First-principles data

Crystal; Space group; Case; Functional; Remark; Result
Li3BiS4; I-42m; -; mBEEF; -; theoretical minimum direct band gap 1.484 eV
Sr2Mn2OTe2F2; I4/mmm; -; vdW-DF2; -; net magnetic moment μ 0.00 μB per atom
In4GaN5; Imm2; -; PET-OMAD-S+D3(BJ) (machine-learned potential); -; mean atomic volume 14.3 Å^3/atom
SrHN; Cmcm; -; optB88-vdW; -; heat of formation -1.03 eV per atom
Ca3Bi2; P-3m1; -; GGA-PBEsol; -; maximum zone-centre vibrational frequency of the computational cell 172.9 cm⁻¹
WCo2; Cmcm; -; MS-B86bl; -; heat of formation 0.06 eV per atom
InGaBP3; Imm2; on the lattice of InGaBAs3; HSE; -; theoretical minimum direct band gap 1.184 eV
Sb3AsO2S4; Cm; -; MACE-MPA-0+D3(BJ) (machine-learned potential); doubtful: the cell and its end members may not have kept one structure; mixing energy relative to As2OS2 and Sb2OS2 in the Cmc21 structure -0.398 meV atom⁻¹